DFT results

Within rev-vdW-DF2, the reaction Al(dmap)Cl2* → AlCl2* + dmap* on Al-terminated θ-CuAl2(001) (dmap: 1-dimethylamino-2-propoxide) is found to have a Al-O distance in the transition state (breaking bond) of 3.61 Å, a magnitude of the transition state's imaginary frequency (rigid slab) of 92 cm-1, a net Bader charge on the adsorbate in the transition state of -1.21 e and a zero-point correction to the forward barrier of -0.09 eV.

Within ωB97M-V//ωB97X-D3(BJ), the gas-phase ion-pair formation e⁻ + LaMe2 → LaMe⁺ + CH3⁻ + e⁻ (remark: not checked against measurements) is found to have a thermochemical threshold energy at 0 K of 7.81 eV.